Calculated properties

Formula & Space group & Method & Volume per atom [A^3/atom] \\
\hline
tetragonal B$_4$P$_2$BiSb & P$\bar{4}$m2 & optB86b-vdW & 15 \\